Calculated properties

PBEsol on HSE06 geometries gives Pt on Si's site next to interstitial O in diamond cubic Si (space group Fd-3m) (charge +1, spin 1/2, about Cs symmetry, nucleus: Si with 4 Si at 2.35 to 2.36 Å, 5.84 Å from the atom with the most spin, mean of 2 alike) (remark: probably depends on the cell's size) a N↑ − N↓ in the atom's Voronoi cell of 0.019 electrons.
DD-PBE0 on HSE06 geometries predicts that a Ge atom occupying a Si lattice site adjacent to the H interstitial in 4H-SiC (4H polytype, charge 0, spin 1/2, on the quasi-cubic site of Si, about Cs symmetry, nucleus: Si with 4 C at 1.87 to 1.89 Å, 3.97 Å from the atom with the most spin, mean of 2 alike) (remark: this charge is never the stable one) has a N↑ − N↓ in the atom's Voronoi cell of 0.016 electrons.